Calculated properties

| crystal | symmetry | theory | remark | transverse speed of sound in a polycrystal [km/s] | elastic Debye temperature [K] |
|---|---|---|---|---|---|
| Ga$_4$Ni$_3$CoGe$_4$ | I$\bar{4}$2m | PET-OMat-S (machine-learned potential) | - | 2.519 | 341.1 |
| Na$_2$HPS$_4$ | P1 | r2SCAN | - | 1.807 | 211.9 |
| VHf$_3$C$_4$ | Pm$\bar{3}$m | HSE06 | - | 4.198 | 608.8 |
| BiCaS$_2$Cl | C2/m | HSE06 | - | 1.938 | 213.5 |
| InAuSe$_2$ | C2 | PBEsol | - | 1.125 | 127.8 |
| Rh$_6$Sm$_2$BC | Fm$\bar{3}$m | PET-OMat-S (machine-learned potential) | - | 2.773 | 374.6 |
| Pb$_4$Se$_2$TeS | Cm | PBEsol | - | 1.876 | 202.6 |
| BiMn$_2$BaAs | I4mm | r2SCAN | not the ground state; doubtful: it relaxed to a cell whose proportions differ from the given one's by over 8% | 1.725 | 190.6 |
| Cu2MnZrS4 | Fmm2 | r2SCAN | - | 2.016 | 248.9 |
| HfZrTaCu | I4/mmm | HSE06 | - | 2.028 | 254.4 |
| K$_4$RbCsTe$_2$H$_2$ | I4/mmm | LDA | - | 1.902 | 201.9 |
| Cu$_2$TaTi | P2/m | PBEsol | - | 2.034 | 280.5 |
| AlBiS$_3$ | P2$_1$/m | PBEsol | - | 2.129 | 248.7 |
| Zr2GaC | P63/mmc | PBEsol | - | 3.776 | 487.6 |
| Al$_2$Ga$_2$Ca$_2$Se$_3$S$_5$ | P1 | PET-OMat-S (machine-learned potential) | - | 2.321 | 266.6 |
| TlRb$_2$Cs$_2$Br$_5$ | C2 | PBEsol | - | 1.212 | 116.2 |
| Na2YSbS4 | P2/m | PBEsol | - | 2.854 | 335.1 |
| CrHf$_2$N | P6$_3$/mmc | PBEsol | not the ground state | 2.789 | 377.1 |
| Sc$_3$Gd$_3$TeO$_{12}$ | R3 | MACE-MPA-0 (machine-learned potential) | - | 3.205 | 451.8 |
| RhMnSrAs$_2$ | F222 | r2SCAN | - | 2.064 | 252.0 |
| Rb2PbCd2S4 | C2/m | PBEsol | - | 1.744 | 191.4 |
| Sr$_2$Ra$_4$Se$_5$S | C2/m | PBEsol | - | 1.948 | 197.1 |
| MoWIrNi | Fmmm | MACE-MPA-0 (machine-learned potential) | - | 2.791 | 384.6 |
| In$_3$Na$_3$Se$_2$S$_4$ | C2/m | PET-OMAD-S (machine-learned potential) | - | 2.316 | 274.2 |
| Zn3STeSe | Cc | PET-OMAD-S (machine-learned potential) | - | 2.310 | 270.3 |
| Ni$_5$CoLi$_3$Ge$_3$ | Imm2 | PET-OMat-S (machine-learned potential) | - | 2.229 | 333.7 |
| CsRb3AuI2Cl | Pm | PBEsol | - | 1.167 | 109.5 |
| Zn2Hg2Se2STe | Pm | PET-OMat-S (machine-learned potential) | - | 1.655 | 183.1 |
| ordered Ba$_{0.5}$Sr$_{0.5}$C$_2$ | P$\bar{1}$ | PET-OMat-S (machine-learned potential) | - | 1.753 | 211.3 |
| V$_2$ScYO$_8$ | I$\bar{4}$ | r2SCAN | - | 3.678 | 549.9 |
| CdCaSrS$_3$ | C2/c | PBEsol | - | 2.766 | 323.4 |
| La3Au3Sb2AsH3 | R3 | PBEsol | - | 2.181 | 268.7 |